Computed values

With HISS, we obtain for self-trapped holes (a peroxide at charge +2) in amorphous InGaZnO4 (cooled at 270 K/ps) (E$_{F}$ at E$_{CBM}$, compared with the undefected film) (remark: a learned potential made the glass; not checked against measurements, and a related check on crystals missed) a standard deviation of the site-resolved formation energy at the valence band maximum (q = +2) of 0.46 eV.